Calculated properties

[SevenNet-l3i5 (machine-learned potential)] MoIr₂ in Cmcm: heat of formation = -0.33 eV/atom
[PET-OMat-S (machine-learned potential)] Ge₅Si₂C in Cmm2, at 4 gigapascals: lowest optical phonon frequency at Γ (imaginary shown as negative) = 80.91 1/cm
[GGA-PBEsol] MgLi₂SiTe₄ in I-42m, -1% strain applied along the [100] axis: low-frequency dielectric constant = 8.6
[r²SCAN] fluorite-type PtAl₂, [001]–[110] shear strain: +3.38%: lowest optical phonon frequency at Γ (imaginary shown as negative) = 232.3 1/cm